First-principles data

- tetragonal SrTiO3 (I4/mcm, no. 140), substitutional cobalt impurity at the titanium site (Co_{Ti}), μ_tot(q = -1) = 4 μB, μ_tot(q = -2) = 3 μB: hybrid DFT (HSE06) (remark: depends on the cell's size; may include a distortion of the host itself) transition level ε(−/2−) measured from the VBM 1.75 eV, transition level ε(−/2−) measured down from the CBM 1.60 eV
- α-quartz SiO2, vacancy–carbon complex (V_{O}–C_{Si}), net spin moment: 1 μB for charge +1, 0 μB for charge 0, metastable defect configuration for charge 0: HISS (remark: one charge is never the lowest (negative U); this method missed its lab check) transition level ε(+/0) measured from the VBM 4.02 eV, transition level ε(+/0) measured down from the CBM 4.96 eV
- cubic ordered AlSb0.125As0.875 (F-43m, no. 216), substitutional selenium impurity at the antimony site (Se_{Sb}), chemically ordered alloy: HSE06 + a hydrogenic model with r2SCAN's band mass (remark: this method missed its lab check) transition level ε(+/0) measured from the VBM 1.63 eV, transition level ε(+/0) measured down from the CBM 0.03 eV
- tetragonal ZrSiO4 (I41/amd, no. 141), substitutional boron impurity at the oxygen site (B_{O}): hybrid DFT (HSE06) (remark: an unsure finite-size correction; the host's gap may be too narrow) transition level ε(5+/3+) measured from the VBM 2.85 eV, transition level ε(5+/3+) measured down from the CBM 3.61 eV
- wurtzite GaN (P63mc, no. 186), fluorine–iron complex (F_{i}–Fe_{Ga}), net spin moment: 3 μB for charge +1, 4 μB for charge 0, metastable defect configuration for charge 0: hybrid DFT (HSE06) (remark: the same atoms are lower as another defect; may be a broken-symmetry spin state; the pair isn't bound at some charges) transition level ε(+/0) measured from the VBM 0.33 eV, transition level ε(+/0) measured down from the CBM 2.89 eV
- Ge4Se3S (P-1), Nb on Ge's site, an ordered alloy, on the 2i site with 1 S + 2 Se neighbours at a mean 2.53 Å: r2SCAN+rVV10 with HSE06 band edges (remark: less sure for a partly filled d or f shell) transition level ε(+/0) measured from the VBM 0.55 eV, transition level ε(+/0) measured down from the CBM 0.91 eV
- rhodium interstitial in amorphous GeSe, mean over the most stable site of each cell: DFT (r2SCAN) (remark: not checked against measurements; a learned potential made the glass; charge or spin leaves the guest in some cells) transition level ε(0/−) measured from the VBM 0.53 eV
- tetragonal ordered Ga0.5Al0.5Sb (P-4m2, no. 115), substitutional rhenium impurity at the aluminum site (Re_{Al}), chemically ordered alloy: G0W0@r2SCAN + r2SCAN+rVV10 relaxation energies (remark: spin-orbit coupling matters here, and is left out; less sure for a partly filled d or f shell; not converged with the cell's size; not checked against measurements) transition level ε(+/0) measured from the VBM 0.23 eV
- zinc blende GaAs (F-43m, no. 216), vacancy–gallium complex (V_{As}–Ga_{As}), net spin moment: 1 μB for charge -2, 0 μB for charge -3, metastable defect configuration for charge -2: DD-r2SCAN (remark: one charge is never the lowest (negative U); the same atoms are lower as another defect) transition level ε(2−/3−) measured from the VBM 0.97 eV, transition level ε(2−/3−) measured down from the CBM 0.38 eV
- triclinic ordered GeSe0.25S0.75 (P-1, no. 2), arsenic in an interstitial position (As_{i}), chemically ordered alloy: hybrid DFT (HSE06) (remark: a lower state may be missing; this method missed its lab check) transition level ε(3+/+) measured from the VBM 0.37 eV, transition level ε(3+/+) measured down from the CBM 1.26 eV, transition level ε(+/−) measured from the VBM 0.38 eV, transition level ε(+/−) measured down from the CBM 1.26 eV
- rock salt MgO, substitutional cobalt impurity at the magnesium site (Co_{Mg}), net spin moment: 2 μB for charge +1, 3 μB for charge 0, metastable defect configuration for charge +1: hybrid DFT (HSE06) (remark: a lower electronic state was found) transition level ε(+/0) measured from the VBM 1.40 eV, transition level ε(+/0) measured down from the CBM 5.14 eV
- cubic ordered Mg0.125Zn0.875Se (F-43m, no. 216), molybdenum in an interstitial position (Mo_{i}), chemically ordered alloy: hybrid DFT (HSE06) (remark: a lower state may be missing; less sure for a partly filled d or f shell; the host's gap may be too narrow; this method missed its lab check) transition level ε(3+/2+) measured from the VBM 0.69 eV, transition level ε(3+/2+) measured down from the CBM 1.81 eV, transition level ε(2+/+) measured from the VBM 1.43 eV, transition level ε(2+/+) measured down from the CBM 1.07 eV, transition level ε(+/0) measured from the VBM 2.27 eV, transition level ε(+/0) measured down from the CBM 0.23 eV
- YAG (Y3Al5O12), substitutional selenium impurity at the oxygen site (Se_{O}): G0W0@r2SCAN + r2SCAN relaxation energies (remark: a charge may not be stable; the host's gap may be too narrow; not converged with the cell's size; not checked against measurements) transition level ε(2+/+) measured from the VBM 2.62 eV, transition level ε(+/0) measured from the VBM 2.56 eV
- 3R-MoS2 (R3m), interstitial C: hybrid DFT (HSE06) (remark: a lower state may be missing; this method missed its lab check) transition level ε(0/−) measured from the VBM 0.57 eV, transition level ε(0/−) measured down from the CBM 0.73 eV
- scandium interstitial in amorphous Si2N2O, mean over the most stable site of each cell: PBEsol on r2SCAN geometries (remark: not checked against measurements; a learned potential made the glass; the guest binds to a flaw of the glass in some cells) transition level ε(3+/+) measured from the VBM 0.40 eV
- wurtzite BeO (P63mc), Ag on Be's site: hybrid DFT (HSE06) (remark: less sure for a partly filled d or f shell; the host's gap may be too narrow) transition level ε(+/0) measured from the VBM 1.64 eV, transition level ε(+/0) measured down from the CBM 7.92 eV, transition level ε(0/−) measured from the VBM 2.84 eV, transition level ε(0/−) measured down from the CBM 6.73 eV, transition level ε(−/3−) measured from the VBM 8.98 eV, transition level ε(−/3−) measured down from the CBM 0.58 eV